DFT results

Se on P's site next to interstitial H in zinc-blende InP (space group F-43m) (in its lowest form at each charge) was studied in HSE06 (remark: the pair may not be bound), where its change in formation energy at a hydrostatic volume change of -1.5% (charge +2, Fermi level at the valence band top) equals 158 meV, its change in formation energy at a hydrostatic volume change of +1.5% (charge +2, Fermi level at the valence band top) equals -154 meV, its change in formation energy at -2% biaxial strain in the (001) plane in the most favourable orientation (charge +2, Fermi level at the valence band top) equals 306 meV, its change in formation energy at +2% biaxial strain in the (001) plane in the most favourable orientation (charge +2, Fermi level at the valence band top) equals 39 meV, its change in formation energy at -1% strain under uniaxial stress along [110] in the most favourable orientation (charge +2, Fermi level at the valence band top) equals 140 meV and its change in formation energy at +1% strain under uniaxial stress along [110] in the most favourable orientation (charge +2, Fermi level at the valence band top) equals -1 meV. Cd on Ga's site next to Sn on Ga's site in wurtzite GaN (space group P63mc) (charge +1, spin 1/2, about Cs symmetry, nucleus: N with 3 Ga at 1.95 Å and 1 Cd at 2.25 Å, with the most spin) was studied in r2SCAN on HSE06 geometries (remark: in a test radical the isotropic part was over 25% off the all-electron value), where its isotropic ¹⁴N hyperfine coupling a equals 24.7 MHz and its axial ¹⁴N hyperfine coupling b (A∥ = a + 2b) equals 18.4 MHz. Within r2SCAN ΔSCF on r2SCAN+rVV10 geometries, a surface Ru atom (bonded to 9 Ru, and to F of the adsorbate; 1.2 Å below the adsorbate-free surface's top heavy atom; one of 4 alike) beside the adsorbed product of the step WF6 → WF5* + F* on Ru(0001), with a quarter layer of O in hcp hollows (2×2) (coverage 0.99 per nm²) (remark: its lab check passed, but had no case like this; the product may have lower forms) is found to have a core-level Ru 3d5/2 binding energy (from the Fermi level, calibrated to one measured line) of 279.72 eV, a core-level Ru 3d5/2 binding-energy shift (relative to the substrate's own line) of -0.27 eV, an initial-state part of the Ru 3d5/2 shift (relative to the substrate's own line) of -0.19 eV and a final-state (screening) part of the Ru 3d5/2 shift (relative to the substrate's own line) of -0.08 eV. Within optB88-vdW on rev-vdW-DF2 geometries, an ordered monolayer of the sulfonic acid C12H26O3S (R-SO3H → RSO3* + ½ H2, R = dodecyl) on adsorbate-free Al(111) surface (3.63 molecules/nm², 1 per cell) (remark: this kind of calculation missed its lab check; such changes were mostly too negative; noisy by about 0.05 eV; a thicker slab binds a little more weakly) is found to have a change in work function on coating of -1.06 eV. The reaction Al-O + NH3 → Al-NH2 + H-O of one molecule with one Al-O bond in Al2SiO5 in non-crystalline form (one representative bond, d(Al–O) = 1.8 Å, forming ∠Al–O–Al = 123° and 127°, attacked Al bound to 4 O, leaving O to 3 Al) was studied in transition-state theory on r2SCAN+rVV10 (remark: not checked against measurements; a learned potential made the glass; other bonds change too; includes the molecule's move from another atom, where it may react more easily; the attacked bond doesn't fully break; no tunnelling or back reaction), where its log10 of the prefactor in s⁻¹ (including the zero-point term, 25 °C) equals 15.3, its log10 of the prefactor in s⁻¹ (including the zero-point term, 400 °C) equals 14.2 and its log10 of the prefactor in s⁻¹ (including the zero-point term, 900 °C) equals 13.9. the reaction Cu(Me-amd)* → Cu* + Me-amd* on Al-terminated θ-CuAl2(001) precovered with 21.9 Cu per nm² (1.46 nm² cell, Me-amd: N,N'-dimethylacetamidinate) was studied in optB88-vdW//rev-vdW-DF2 (remark: the same calculation in rev-vdW-DF2 missed its lab check on clean surfaces' barriers; the layer has a lower arrangement that the search missed; the barrier may be too high, as the path starts above the reactants' lowest state; the surface itself rearranges; counts from the reactant's rearranged layer; the top may be too high, as its layer is in a higher form than the reactant's; the layer is metastable; the clean surface was searched harder than the layer; the clean surface's value is doubtful), where its energy of the transition state less that on the clean surface, both relative to the gas equals 0.54 eV. Within HSE06 on r2SCAN geometries, an O atom (bonded to 1 In and 2 Ga; 2.58 Å from the defect) at interstitial H (charge +1; as a hydroxyl; nearest metals Zn at 2.6 Å, In at 2.6 Å, Ga at 2.6 Å, In at 2.7 Å and Zn at 2.8 Å) in am-InGaZnO4 (remark: such values missed their lab check; a learned potential made the glass; includes a lasting rearrangement of the glass) is found to have a quadrupole coupling C_Q of ¹⁷O of 5.42 MHz. Within LAK on r2SCAN geometries, an O atom (bonded to 3 Ga; 3.26 Å from the defect) at interstitial H (charge -1; as a hydroxyl; nearest metals Zn at 2.4 Å, Ga at 2.4 Å, Ga at 2.4 Å, Zn at 2.5 Å and Ga at 2.6 Å) in amorphous GaZnO_x (Ga/Zn = 2/1) (remark: such values missed their lab check; a learned potential made the glass; metals trap two of the electrons; includes a lasting rearrangement of the glass) is found to have a quadrupole coupling C_Q of ¹⁷O of 5.97 MHz. A Si atom (bonded to 2 H and 2 N, and to O of the surface) of intact adsorbed SiH2(NHtBu)2 on bare monoclinic HfO2(-111) (coverage 0.76 per nm²) was studied in r2SCAN ΔSCF on r2SCAN+rVV10 geometries (remark: not checked against measurements; at best metastable, as a reacted form is lower), where its core-level Si 2p3/2 binding-energy shift (relative to Si bonded to 2 H and 2 N in gaseous SiH2(NHtBu)2) equals 0.54 eV, its initial-state part of the Si 2p3/2 shift (relative to Si bonded to 2 H and 2 N in gaseous SiH2(NHtBu)2) equals 1.96 eV and its final-state (screening) part of the Si 2p3/2 shift (relative to Si bonded to 2 H and 2 N in gaseous SiH2(NHtBu)2) equals -1.42 eV. Within DD-PBE0 on HSE06 geometries, a S-for-O substitution (S_O) in tetragonal rutile tin(IV) oxide (charge +1, spin 1/2, about C2v symmetry, nucleus: O with 3 Sn at 2.07 to 2.08 Å, 2.9 Å from the atom with the most spin, mean of 4 alike) (remark: this charge is never the stable one) is found to have an isotropic ¹⁷O hyperfine coupling a of -3.09 MHz, an axial ¹⁷O hyperfine coupling b (A∥ = a + 2b) of -4.20 MHz, a quadrupole coupling eQVzz/h of ¹⁷O of 6.22 MHz and a net spin on the atom (in its Voronoi cell) of 0.022 electrons. SiH2I2* dissociation to SiH2I* + I* on the (111) face of Si-terminated C54 TiSi2 carrying 5.9 I per nm² (slab area 1.36 × 10⁻¹⁴ cm² per cell) was studied in harmonic transition-state theory on optB88-vdW//rev-vdW-DF2 (remark: the same calculation in rev-vdW-DF2 missed its lab check on clean surfaces' barriers; the surface itself rearranges; the layer has a lower arrangement that the search missed), where its log10 of the backward rate constant in s⁻¹ (300 °C, per site at unit coverages) equals 0.7. A Ga atom (bonded to 4 O; 3.98 Å from the defect) at an O vacancy (charge +2; the missing O was bonded to 3 Ga; nearest metals Ga at 1.9 Å, Ga at 2.1 Å, Ga at 2.4 Å, Ga at 3.5 Å and Ga at 3.5 Å) in am-Ga2O3 was studied in r²SCAN (remark: not checked against measurements; a learned potential made the glass; without the cell's charged background, about 0.2 eV higher per unit of positive charge; with the core hole its sign may differ), where its initial-state Ga 1s binding-energy shift (relative to its element's mean in the defect-free film) equals 0.05 eV and its initial-state Ga 1s binding-energy shift (relative to the same atom without the defect) equals 0.13 eV.